Simulation summary

S-on-O substitution near the interface between an amorphous SiO₂ overlayer and a MoS₂ monolayer, distance to interface 2 = 7.0 Å, in a-SiO₂, Si coordination number 2; HISS (remark: one site in one model; shallow levels aren't counted); stable net charge for a Fermi energy anywhere between the band edges of the MoS₂ monolayer 0.00 e